First-principles data

Q: What does RPBE//r²SCAN+rVV10 give for the removal of one surface atom as Si(g) on S-adsorbed Si(100) (θ = 10.2 S/nm², clean starting surface: p(2×2), buckled dimers) (surface unit cell of 1.18 nm²) (remark: not checked against measurements; a rebuilt layer, which a real surface needn't reach; an upper bound)?
A: The removal energy (at the easiest site found, with any ligands taken from the surface) is 5.44 eV.

Q: What does r²SCAN+rVV10 give for the removal of one surface atom as Rh(g) on S/Rh(100) with 3.5 S atoms nm⁻² adsorbed on the originally clean surface (surface unit cell of 1.15 nm²) (remark: not checked against measurements; an upper bound; its electronic state is in doubt)?
A: The removal energy (at the easiest site found, with any ligands taken from the surface) is 6.79 eV.

Q: What does RPBE//r²SCAN+rVV10 give for the removal of one surface atom as SiCl(g) on initially bare 4H-SiC(11-20), after adsorbing 3.7 Cl per nm² (1.07 nm² cell) (remark: not checked against measurements; an upper bound)?
A: The removal energy (at the easiest site found, with any ligands taken from the surface) is 3.78 eV.

Q: What does HSE06//r²SCAN+rVV10 give for the removal of one surface atom as GeCl(g) on 6.3 O per nm² adsorbed on Ge(100)-(2×1) with both atoms of every dimer singly capped by Cl (surface unit cell of 1.28 nm²) (remark: not checked against measurements; a rebuilt layer, which a real surface needn't reach; an upper bound)?
A: The removal energy (at the easiest site found, with any ligands taken from the surface) is 3.04 eV.

Q: What does rev-vdW-DF2//r²SCAN+rVV10 give for the removal of one surface atom as SrBr2(g) on tetragonal SrTiO<sub>3</sub>(001) with SrO termination, initially bare, after exchange of 5.0 O/nm², each for 2 Br (surface unit cell of 1.21 nm²) (remark: not checked against measurements; a rebuilt layer, which a real surface needn't reach; an upper bound)?
A: The removal energy (at the easiest site found, with any ligands taken from the surface) is 3.10 eV.